With r2SCAN meta-GGA, we obtain for AgAuGa2Se8 [P-1] a heat of formation of -0.2 eV per atom. Calculations on tetragonal UAsTe [P4/nmm] (under biaxial strain of +1.5% in the (001) plane) with DFT (PBEsol) (remark: without LO-TO splitting) yield a highest Γ-point phonon frequency of 191 cm⁻¹. Calculations on orthorhombic Ag5Cu3 [Amm2] (+0.8% uniaxial deformation along [010]) with r2SCAN meta-GGA (remark: doubtful) yield an elastic strain energy of 0.274 meV atom⁻¹. Calculations on PtNi6Au [P4/mmm] (-1.5% biaxial strain in the (001) plane) with EAM (force field) yield an elastic strain energy of 3.152 meV atom⁻¹ and an average in-plane stress (σxx + σyy)/2 (tensile > 0) of -2.938 GPa.